We ran r2SCAN on TiNiRuIr intermetallic (#47) and found that its occupation n_3d per Ti atom is 2.9, its E_F-referenced center of mass of the occupied Ti 3d partial DOS is -2.53 eV, its occupation n_3d per Ni atom is 8.7, its E_F-referenced center of mass of the occupied Ni 3d partial DOS is -2.07 eV, its occupation n_4d per Ru atom is 7.3 and its E_F-referenced center of mass of the occupied Ru 4d partial DOS is -2.69 eV.

When the calcium palladium antimonide CaPd₄Sb₂ (#136) is calculated with r2SCAN, the R at λ = 450 nm is 49 %, the R at λ = 550 nm is 55 %, the R at λ = 633 nm is 59 % and the R at λ = 650 nm is 61 %.